Calculated properties

* amorphous multicomponent oxide with In, Ga and Zn cations in a mole ratio of 1:2:1, O atom (bonded to 1 In, 1 Ga and 2 Zn at 1.90 to 2.21 Å), melt-quench model no. 4, without defects: HSE06 on r2SCAN geometries (remark: such values missed their lab check; a learned potential made the glass) ¹⁷O QCC (C_Q) 2.86 MHz
* amorphous multicomponent oxide with In, Ga and Zn cations in a mole ratio of 1:1:2, O atom (bonded to 1 In, 1 Ga and 2 Zn at 1.87 to 2.27 Å), melt-quench model no. 1, without defects: r²SCAN (remark: such values missed their lab check; a learned potential made the glass) ¹⁷O QCC (C_Q) -2.43 MHz, asymmetry parameter of the nuclear quadrupole interaction 0.42
* amorphous InGaZnO₄, O atom (bonded to 1 In, 1 Ga and 2 Zn; 3.27 Å from the defect) at an O vacancy holding one H (charge -1; as H on metal; the missing O was bonded to 2 Ga and 2 Zn; nearest metals Zn at 2.0 Å, Ga at 2.0 Å, Zn at 2.0 Å, Ga at 2.4 Å and Zn at 3.3 Å): LAK on r2SCAN geometries (remark: such values missed their lab check; a learned potential made the glass; metals trap two of the electrons, and in HSE06 such forms are almost never as stable as charge +1) ¹⁷O QCC (C_Q) 2.74 MHz
* amorphous multicomponent oxide with In, Ga and Zn cations in a mole ratio of 4:1:1, O atom (bonded to 3 In and 1 Zn; 2.78 Å from the defect) at an O vacancy (charge 0; the missing O was bonded to 3 In and 1 Zn; nearest metals In at 1.9 Å, In at 2.0 Å, In at 2.4 Å, Zn at 2.7 Å and Ga at 3.6 Å): r²SCAN (remark: such values missed their lab check; a learned potential made the glass; it may ionize in a larger cell) ¹⁷O QCC (C_Q) -3.69 MHz, asymmetry parameter of the nuclear quadrupole interaction 0.26
* amorphous ternary oxide containing gallium and zinc in a mole ratio of 1 to 5, O atom (bonded to 1 Ga and 2 Zn; 3.53 Å from the defect) at an O vacancy (charge +2; the missing O was bonded to 1 Ga and 3 Zn; nearest metals Zn at 2.1 Å, Zn at 2.2 Å, Zn at 2.3 Å, Ga at 2.4 Å and Zn at 3.5 Å): LAK on r2SCAN geometries (remark: such values missed their lab check; a learned potential made the glass; includes a lasting rearrangement of the glass) ¹⁷O QCC (C_Q) 4.05 MHz
* amorphous ternary oxide containing indium and gallium in a mole ratio of 1 to 1, O atom (bonded to 2 In at 2.00 to 2.04 Å), melt-quench model no. 4, without defects: r²SCAN (remark: such values missed their lab check; a learned potential made the glass) ¹⁷O QCC (C_Q) 5.78 MHz, asymmetry parameter of the nuclear quadrupole interaction 0.60
* amorphous multicomponent oxide with In, Ga and Zn cations in a mole ratio of 1:3:6, O atom (bonded to 1 Ga and 3 Zn at 1.84 to 2.07 Å), melt-quench model no. 3, without defects: r2SCAN with semicore states (remark: such values missed their lab check; a learned potential made the glass) ¹⁷O QCC (C_Q) -1.99 MHz
* amorphous multicomponent oxide with In, Ga and Zn cations in a mole ratio of 2:1:1, O atom (bonded to 3 In and 1 Ga; to 2 In and 1 Ga without the defect; 2.69 Å from the defect) at an O vacancy holding two H (charge 0; as two H on metals; the missing O was bonded to 4 In; nearest metals In at 1.9 Å, In at 2.4 Å, In at 2.6 Å, In at 3.5 Å and In at 3.6 Å): r²SCAN (remark: such values missed their lab check; a learned potential made the glass; includes a lasting rearrangement of the glass; the sign means little, as η is near 1) ¹⁷O QCC (C_Q) 1.79 MHz, asymmetry parameter of the nuclear quadrupole interaction 0.99
* amorphous multicomponent oxide with In, Ga and Zn cations in a mole ratio of 4:2:3, O atom (bonded to 2 In and 2 Ga at 1.92 to 2.39 Å), melt-quench model no. 4, without defects: LAK on r2SCAN geometries (remark: such values missed their lab check; a learned potential made the glass) ¹⁷O QCC (C_Q) 2.29 MHz
* amorphous multicomponent oxide with In, Ga and Zn cations in a mole ratio of 2:2:1, O atom (bonded to 2 In and 1 Ga; 2.79 Å from the defect) at interstitial H (charge -1; as H on metal; nearest metals In at 1.9 Å, In at 1.9 Å, Zn at 3.0 Å, Ga at 3.3 Å and In at 3.4 Å): LAK on r2SCAN geometries (remark: such values missed their lab check; a learned potential made the glass; usually not the lowest form at this charge; the sign means little, as η is near 1) ¹⁷O QCC (C_Q) -3.79 MHz
* amorphous multicomponent oxide with In, Ga and Zn cations in a mole ratio of 2:1:2, O atom (bonded to 3 In and 1 Zn at 2.01 to 2.20 Å), melt-quench model no. 3, without defects: LAK on r2SCAN geometries (remark: such values missed their lab check; a learned potential made the glass; the sign means little, as η is near 1) ¹⁷O QCC (C_Q) -1.46 MHz
* amorphous multicomponent oxide with In, Ga and Zn cations in a mole ratio of 3:1:2, O atom (bonded to 1 In, 1 Ga and 1 Zn; to 2 In, 1 Ga and 1 Zn without the defect; 3.05 Å from the defect) at an O vacancy holding one H (charge -1; as H on metal; the missing O was bonded to 1 In, 1 Ga and 2 Zn; nearest metals Zn at 1.9 Å, Ga at 1.9 Å, Zn at 2.4 Å, In at 3.2 Å and Ga at 3.4 Å): r²SCAN (remark: such values missed their lab check; a learned potential made the glass; it may ionize in a larger cell; metals trap two of the electrons, and in HSE06 such forms are almost never as stable as charge +1) ¹⁷O QCC (C_Q) 4.11 MHz, asymmetry parameter of the nuclear quadrupole interaction 0.59
* amorphous multicomponent oxide with In, Ga and Zn cations in a mole ratio of 1:3:2, O atom (bonded to 2 Ga and 2 Zn; 2.79 Å from the defect) at an O vacancy holding two H (charge +2; as one H on metal and a hydroxyl; the missing O was bonded to 1 Ga and 3 Zn; nearest metals Ga at 1.7 Å, Zn at 2.1 Å, Zn at 2.2 Å, Zn at 2.7 Å and Ga at 3.0 Å): r²SCAN (remark: such values missed their lab check; a learned potential made the glass; includes a lasting rearrangement of the glass) ¹⁷O QCC (C_Q) 2.23 MHz, asymmetry parameter of the nuclear quadrupole interaction 0.83
* amorphous Ga2O3, O atom (bonded to 3 Ga; 3.04 Å from the defect) at an O vacancy holding two H (charge +2; as one H on metal and a hydroxyl; the missing O was bonded to 3 Ga; nearest metals Ga at 1.8 Å, Ga at 1.8 Å, Ga at 2.6 Å, Ga at 3.1 Å and Ga at 3.5 Å): HSE06 on r2SCAN geometries (remark: such values missed their lab check; a learned potential made the glass) ¹⁷O QCC (C_Q) 6.35 MHz
* amorphous ternary oxide containing indium and gallium in a mole ratio of 3 to 1, O atom (bonded to 3 In and 1 Ga at 1.86 to 2.33 Å), melt-quench model no. 1, without defects: LAK on r2SCAN geometries (remark: such values missed their lab check; a learned potential made the glass) ¹⁷O QCC (C_Q) -3.01 MHz
* amorphous multicomponent oxide with In, Ga and Zn cations in a mole ratio of 1:1:4, O atom (bonded to 1 In, 1 Ga and 1 Zn at 1.82 to 2.19 Å), melt-quench model no. 2, without defects: r²SCAN (remark: such values missed their lab check; a learned potential made the glass; the sign means little, as η is near 1) ¹⁷O QCC (C_Q) -4.77 MHz, asymmetry parameter of the nuclear quadrupole interaction 0.97
* amorphous In-Ga oxide (In:Ga = 2:1), O atom (bonded to 2 In and 1 Ga at 2.04 to 2.16 Å), defect-free, quenched sample 1: LAK on r2SCAN geometries (remark: such values missed their lab check; a learned potential made the glass) ¹⁷O QCC (C_Q) 3.58 MHz